According to r2SCAN+rVV10, tetragonal Ga20Au11K(001) surface in P4/mmm, no. 123 has a vacuum work function of 2.0 eV. According to r2SCAN, cubic potassium tantalate(211) surface has a surface energy per unit area of 1.1 J/m2. At the r2SCAN level, tetragonal Y3Sr2N3H4 in I4/mmm, no. 139 shows a closest approach in energy of the top valence band to the next lower band around the VBM of 0.00 eV, a hole effective mass in the lightest direction of 0.36 m0, an absolute VBM offset between spin channels of 0.00 eV and an energy separation between the highest and second-highest valence bands at the VBM k-point of 0.00 eV. At the PBEsol level, Ni3ZnN in Pm-3m shows an ω_log of 13.7 meV, a London magnetic penetration depth of the defect-free crystal of 80 nm, an intrinsic coherence length ξ0 of 17 nm, a relative spread of the superconducting gap Δk across the Fermi surface of 85 % and a product λ⟨ω²⟩ of EPC constant and mean square phonon frequency of 443 meV².